Simulation summary

HfCp(NMe2)3 adsorbed on Si(111), with one H on each top Si atom (coverage 0.87 per nm², intact) was studied in rev-vdW-DF2//r²SCAN+rVV10 (remark: not checked against measurements), where its Ead (negative values indicate attraction to the surface) equals -0.56 eV.

Within RPBE-D3//r²SCAN+rVV10, C2H6-adsorbed hydroxylated anatase TiO2 (001) surface, 4.7 terminal OH groups/nm² (coverage 0.78 × 10¹⁴ cm⁻², molecular state) (remark: not checked against measurements; the real surface's reconstruction is left out) is found to have an Ead (negative values indicate attraction to the surface) of -0.32 eV.

a single adsorbed I atom on Si-terminated PtSi(011), cell axes ordered b < a < c was studied in RPBE//rev-vdW-DF2 (remark: the same calculation in rev-vdW-DF2 missed its lab check), where its adsorption energy, with more negative values meaning stronger binding equals -2.31 eV and its E_form using HI gas and H2 gas as references equals -1.28 eV.

Al(CH3)2Cl on the (211) surface of rhodium was studied in r²SCAN+rVV10//rev-vdW-DF2 (remark: the same calculation in rev-vdW-DF2 missed its lab check; some starts fell apart, so it may be short-lived; the slab's lower magnetic state isn't used), where its adsorption energy, with more negative values meaning stronger binding equals -2.88 eV and its formation energy ΔEf with respect to solid aluminum and gaseous CH4, HCl and H2 equals -2.65 eV.

Within HSE06-D3//r²SCAN+rVV10, RuO4 on amorphous InGaZnO4 with 6.9 OH/nm² (coverage 0.86 × 10¹⁴ cm⁻², molecular state) (remark: not checked against measurements; one small patch, and a learned potential made the glass; the surface is metastable, as it has a lower form) is found to have an Ead (negative values indicate attraction to the surface) of -0.83 eV.

Al(C2H5)2(acac) adsorbed on Al/Co-terminated CoAl(110) (acac: acetylacetonate) was studied in rev-vdW-DF2 (remark: this method missed its lab check; the program warned about an electronic state), where its adsorption energy, with more negative values meaning stronger binding equals -1.91 eV and its formation energy ΔEf with respect to solid aluminum and gaseous CH4, H2O and H2 equals 4.32 eV.

CH3C(CH2)CH3 on Al-terminated γ-TiAl(110) was studied in rev-vdW-DF2 (remark: this method missed its lab check), where its adsorption energy, with more negative values meaning stronger binding equals -0.52 eV and its E_form using CH4 gas and H2 gas as references equals 2.77 eV.

H2 adsorbed on Al/Sc-terminated Al3Sc(111) was studied in optB88-vdW//rev-vdW-DF2 (remark: the same calculation in rev-vdW-DF2 missed its lab check), where its adsorption energy, with more negative values meaning stronger binding equals -0.27 eV.

Within RPBE-D3//r²SCAN+rVV10, Mo(CO)6 on α-cristobalite SiO2(101) with 4.9 single silanols per nm² (coverage 0.61 × 10¹⁴ cm⁻², molecular state) (remark: the same calculation in r2SCAN+rVV10 missed its lab check) is found to have an Ead (negative values indicate attraction to the surface) of -0.47 eV.

bis(1-dimethylamino-2-methyl-2-propoxo)nickel adsorbed on hydroxylated α-Al2O3(0001), with 15.3 bridging OH per nm² (coverage 0.73 × 10¹⁴ cm⁻², molecular state) was studied in rev-vdW-DF2//r²SCAN+rVV10 (remark: not checked against measurements), where its Ead (negative values indicate attraction to the surface) equals -1.08 eV.

Within RPA@PBEsol//r²SCAN+rVV10, AlMe3 adsorbed on bare monoclinic HfO2(001) (coverage 0.95 per nm², intact) (remark: not checked against measurements; counts from the monomer, though the vapour can be largely dimers; the surface is metastable, as it has a lower form; at best metastable, as a reacted form is lower in r2SCAN+rVV10) is found to have an Ead (negative values indicate attraction to the surface) of -2.12 eV.

Within RPBE-D3//r²SCAN+rVV10, Sn(NMe2)4 adsorbed on Si0.5Ge0.5(100), with OH on each dimer's Si and H on its Ge, on alternate sides of the row (coverage 0.82 per nm², intact) (remark: not checked against measurements; one random arrangement of the alloy; at best metastable, as a reacted form is lower in r2SCAN+rVV10) is found to have an Ead (negative values indicate attraction to the surface) of -1.06 eV.

H2O adsorption on the pristine TiN(111) slab with Ti termination (coverage 1.08 × 10¹⁴ cm⁻², molecular state) was studied in vdW-DF2 (remark: the same calculation in r2SCAN+rVV10 missed its lab check; at best metastable, as a reacted form is lower in r2SCAN+rVV10), where its Ead (negative values indicate attraction to the surface) equals -0.69 eV.

N2H4 on NH-precovered Mo(110) (7.1 NH/nm²) (surface cell area 1.12 nm²) was studied in rev-vdW-DF2 (remark: this method missed its lab check on clean surfaces; the layer has a lower arrangement that the search missed; the search may have missed a lower arrangement of the layer), where its adsorption energy, with more negative values meaning stronger binding equals -1.05 eV and its change in adsorbate binding energy from the clean surface (positive = weakened, negative = strengthened) equals 0.68 eV.

Within RPBE-D3//r²SCAN+rVV10, OH adsorbed on bare β-Ga2O3(010) (coverage 0.73 per nm², intact) (remark: not checked against measurements; the gap nearly closes, so it's sensitive to the cell and method; the surface is metastable, as it has a lower form) is found to have an Ead (negative values indicate attraction to the surface) of -3.13 eV.

Within r²SCAN+rVV10//rev-vdW-DF2, HF adsorbed on the Al-terminated Al3Ti(110) surface (remark: the same calculation in rev-vdW-DF2 missed its lab check) is found to have an adsorption energy, with more negative values meaning stronger binding of -0.27 eV.

Within r²SCAN+rVV10, SiMeCl3 adsorbed on bare NiSi(010), in the setting Pnma, whose b is the shortest axis (coverage 0.89 per nm², intact) (remark: not checked against measurements; the thin slab distorts; the surface is metastable, as it has a lower form; at best metastable, as a reacted form is lower in r2SCAN+rVV10) is found to have an Ead (negative values indicate attraction to the surface) of -1.38 eV.

Within RPBE//rev-vdW-DF2, Ru(acac)3 adsorbed on Ru(0001) precovered with 7.5 H per nm² (1.59 nm² cell, acac: acetylacetonate) (remark: the same calculation in rev-vdW-DF2 missed its lab check on clean surfaces) is found to have an adsorption energy, with more negative values meaning stronger binding of 1.55 eV and a change in adsorbate binding energy from the clean surface (positive = weakened, negative = strengthened) of 0.49 eV.

H2O adsorbed on bare β-Si3N4(10-10) (coverage 0.76 per nm², intact) was studied in ωB97M-V//r²SCAN+rVV10 (remark: not checked against measurements), where its Ead (negative values indicate attraction to the surface) equals -1.51 eV.

SiCl2I2 adsorbed on the Si-terminated NbSi2(10-12) surface was studied in optB88-vdW//rev-vdW-DF2 (remark: the same calculation in rev-vdW-DF2 missed its lab check), where its adsorption energy, with more negative values meaning stronger binding equals -0.75 eV and its formation energy referenced to gas-phase HCl, SiH4, HI and H2 equals -3.70 eV.

NO on the (111) surface of platinum was studied in rev-vdW-DF2 (remark: this method missed its lab check), where its adsorption energy, with more negative values meaning stronger binding equals -2.07 eV and its ΔE_form with NH3, H2O and H2 gases as the energy reference equals 2.15 eV.

Within RPBE//rev-vdW-DF2, Rh(acac)(CO)2 adsorbed on Al/Rh-terminated RhAl(110) (acac: acetylacetonate) (remark: the same calculation in rev-vdW-DF2 missed its lab check) is found to have an adsorption energy, with more negative values meaning stronger binding of -0.36 eV and a formation energy ΔEf with respect to solid rhodium and gaseous CH4, H2O and H2 of 10.04 eV.

Within rev-vdW-DF2, Si2H6 adsorbed on Si-terminated tetragonal MoSi2(112) precovered with 4.0 N(CH3)2 per nm² (surface cell area 1.24 nm²) (remark: this method missed its lab check on clean surfaces) is found to have an adsorption energy, with more negative values meaning stronger binding of -0.34 eV and a change in adsorbate binding energy from the clean surface (positive = weakened, negative = strengthened) of 0.05 eV.

Within r²SCAN+rVV10//rev-vdW-DF2, Si-terminated IrSi(011) slab (axes b < a < c) carrying adsorbed IrCl(CO)3 (remark: the same calculation in rev-vdW-DF2 missed its lab check; some starts fell apart, so it may be short-lived) is found to have an adsorption energy, with more negative values meaning stronger binding of -3.44 eV and a formation energy w.r.t. Ir(s) + CH4(g) + H2O(g) + HCl(g) + H2(g) of 3.75 eV.

Within r²SCAN+rVV10//rev-vdW-DF2, atomic Cl adsorbed on Si-terminated CoSi2(111) precovered with 2.0 Co(Cp) per nm² (surface cell area 1.49 nm²) (remark: the same calculation in rev-vdW-DF2 missed its lab check on clean surfaces) is found to have an adsorption energy, with more negative values meaning stronger binding of -3.69 eV.

Within RPBE//rev-vdW-DF2, CH3F adsorbed on the Al-terminated RuAl(100) surface (remark: the same calculation in rev-vdW-DF2 missed its lab check) is found to have an adsorption energy, with more negative values meaning stronger binding of 0.04 eV and a ΔE_form with CH4, HF and H2 gases as the energy reference of 1.25 eV.